Formula, Symmetry, System, Functional, Remark, Result
pseudomorphic Co on Pd(111), -, 2 monolayers, r2SCAN+rVV10, the slab's magnetism may be an artefact, "electronic work function (EWF) 4.38 eV; minimum first-layer–substrate Pd distance 2.59 Å; net Bader charge per atom of the first layer 0.21 e; surface-layer spin moment per atom, magnitude, from Hirshfeld analysis 2.01 Bohr magnetons; d-band center of the topmost atomic layer (E_F = 0) -1.85 eV"
"O-covered Mo(110) (0.50 ML, threefold sites, 2×1)", -, "C atom (bonded to 4 C) of intact adsorbed tBuCOOH, adsorbed at an areal density of 0.89/nm²", r2SCAN on r2SCAN+rVV10 geometries, the hole is probably overscreened in this small cell, atoms-in-molecules (AIM) charge on C with the core vacancy present and its charge counted -0.98 e; increase in the adsorbate's Bader electron population with the core hole (an overestimate of the charge transfer) 0.41
amorphous InGaZnO4 of low density (5.24 g/cm³), -, "Ga atom (bonded to 4 O; 3.11 Å from the defect) at an O vacancy (charge 0; the missing O was bonded to 1 In and 2 Zn; nearest metals In at 1.7 Å, Zn at 1.7 Å, Zn at 2.9 Å, Ga at 3.1 Å and Ga at 3.3 Å)", LAK on r2SCAN geometries, such values missed their lab check; a learned potential made the glass, NQCC C_Q for Ga-71 -12.0 MHz
2H-WSe2, P63/mmc, interstitial N, r2SCAN+rVV10, the spin is unsure; a lower state may be missing, "unpaired-electron count n_unp at a net charge of +1 0.0; unpaired-electron count n_unp at a net charge of 0 1; unpaired-electron count n_unp at a net charge of -1 0.0; m_loc(N), q = 0, PAW-sphere projection 0.03 Bohr magnetons"
N dangling bond (backed by three Ga) with added H near the interface of Al2O3 on GaN(0001), -, "interface 2 (Al₂O₃ on N-polar GaN(000-1)), 1.3 Å into the GaN", hybrid DFT (HSE06), one site in one model; a lower structure may be missing; not checked against measurements, "E_bind of H (isolated-atom reference, positive = stable against loss of the atom), same charge 0 with and without the atom 4.82 eV; H binding energy E_b (free-atom reference, E_F at the GaN VBM, positive = bound) 4.82 eV; hydrogen binding energy referenced to the isolated atom (Fermi energy at the center of the GaN bandgap, positive if favorable) 4.56 eV; H binding energy E_b (free-atom reference, positive if bound, E_F at the GaN CBM) 2.96 eV"
gas-phase ion-pair formation e⁻ + B(allyl)Cl2 → B(allyl)Cl⁺ + Cl⁻ + e⁻, -, -, PBE0-D3(BJ)//ωB97X-D3(BJ), not checked against measurements, thermochemical threshold E_th(0 K) 8.13 eV
heavily doped InAs (F-43m) with 3.12% substitution of In by Mg ([Mg] = 5.6×10²⁰ cm⁻³), -, "periodic dopant array, charge state q = 0, cell fixed to the undoped r2SCAN+rVV10 lattice, no SOC", HSE06 on r2SCAN geometries, not checked against measurements, VBM position above E_F 0.187 eV; E_C − E_F 0.622 eV
zinc-blende GaAs, F-43m, interstitial Pd, hybrid DFT (HSE06), a lower state may be missing; a further charge may be stable; this method missed its lab check, only thermodynamically stable charge state 0.00 e
Ru(10-12) surface vacancy (hcp phase), -, "lowest-energy termination, no surface reconstruction", r2SCAN + transition-state theory with r2SCAN vibrations, this method missed its lab check on pure metals' adatoms; uses lower magnetic states in which it wasn't relaxed, log10 of the defect diffusivity perpendicular to [010] in cm²/s at 300 °C -19.1; log10[δ_s D_s (cm³/s)] across [010] at T = 100 °C -48.2; log10[δ_s D_s (cm³/s)] across [010] at T = 300 °C -34.1; log10[δ_s D_s (cm³/s)] across [010] at T = 400 °C -30.3
RhCl(CO)₂ + Si → Rh(CO)₂ + SiCl reaction with all species adsorbed on Rh(111), -, -, r2SCAN+rVV10//rev-vdW-DF2, this method puts whole depositions too far uphill; the slab's lower magnetic state isn't used, ΔE_r (each adsorbed species calculated separately) -0.30 eV
Ge₄Se₃S, P-1, "C interstitial (Cᵢ), ordered alloy", DD-RSH-CAM, a lower state may be missing; this method missed its lab check, (0/−2) thermodynamic transition level above the valence band edge 0.54 eV; (0/−2) thermodynamic transition level below the conduction band edge 0.89 eV
the gas-phase reaction Sc(OMe)3 → Sc(OMe)2 + OMe, -, -, CCSD(T)//PBE0-D3(BJ), not checked against measurements, bond dissociation enthalpy at 298 K 486.2 kJ/mol
AlH₂(N(CH₃)₃)* → AlH₂* + N(CH₃)₃* on the Ni(111) surface, -, -, rev-vdW-DF2, "this method missed its lab check; only an estimate, as no saddle converged; a reactant or product has no intact minimum; further bonds break past the saddle", "E_TS − E_IS, with the adsorbed reactant as initial state 1.11 eV"
amorphous Ga-Zn oxide (Ga:Zn = 1:1), -, "O atom (bonded to 3 Zn; 3.37 Å from the defect) at an O vacancy (charge +2; the missing O was bonded to 1 Ga and 3 Zn; nearest metals Zn at 2.0 Å, Zn at 2.3 Å, Zn at 2.5 Å, Ga at 3.2 Å and Ga at 3.2 Å)", DFT (r2SCAN), such values missed their lab check; a learned potential made the glass; includes a lasting rearrangement of the glass, ¹⁷O quadrupole coupling constant (C_Q) 3.99 MHz; η_Q 0.17
O vacancy in the near-interface region of SiO₂ on polar-face Al₀.₂₅Ga₀.₇₅N, -, "1.0 Å into the amorphous SiO2 from interface 1, the metal face, (0001), of Al0.25Ga0.75N against SiO2, total charge 0, reaction: the O vacancy + H2 → 2 H on its cations", HISS, one path at one site in one model; not checked against measurements, energy of the transition state relative to the final state 1.57 eV
the reaction Ta(NH)Cl2* + H* → Ta(NH)Cl* + HCl* on N-terminated ε-TaN(10-11), -, -, harmonic transition-state theory on RPBE//rev-vdW-DF2, "a lower path, on which other bonds change too, may exist; the barrier may be far too high, as the path may not begin at the reactant's lowest pose; the saddle is mainly another motion than the bond's breaking; a reactant or product has no intact minimum", "lg(k_f/s⁻¹) at 200 °C, site-normalised, unit coverages -21.3; lg(k_f/s⁻¹) at 300 °C, site-normalised, unit coverages -15.0; lg(k_f/s⁻¹) at 400 °C, site-normalised, unit coverages -10.6"